Calculated properties

RuCuAl2 in Fm-3m by r2SCAN meta-GGA → calculated density 6.946 g/cm3, average distance from each atom to its closest neighbor 2.570 Å, length of lattice vector a 5.935 Å, mean distance between the ruthenium site and the 8 closest atoms 2.570 Å
Au2NiIn in I4/mmm by DFT (PBEsol) → calculated density 14.63 g/cm3, average distance from each atom to its closest neighbor 2.824 Å, length of lattice vector a 4.039 Å, length of lattice vector c 7.893 Å, mean distance between the nickel site and the 12 closest atoms 2.834 Å
FeNi3S4 in P-43m by r2SCAN meta-GGA (remark: doubtful) → calculated density 4.377 g/cm3, average distance from each atom to its closest neighbor 2.192 Å, length of lattice vector a 5.151 Å, mean distance between the iron site and the 4 closest atoms 2.179 Å
Hg3Te2F2 in I2_13 by r2SCAN meta-GGA → calculated density 8.238 g/cm3, average distance from each atom to its closest neighbor 2.628 Å, length of lattice vector a 8.969 Å, mean distance between the fluorine site and the 3 closest atoms 2.606 Å